Computed values

Within DFT (PBEsol), a neutral vacancy on the In sublattice (next to 6 As and 2 In) in orthorhombic GaIn5As6 [Amm2, #38] (24-atom cell, from the pure elements) is found to have a formation enthalpy of 0.85 eV.